{"formula": "Rb3KGa4H4", "sg": "Pm", "xc": "PBEsol", "mixing energy relative to KGaH and RbGaH in the R-3m structure [meV atom⁻¹]": 1.007}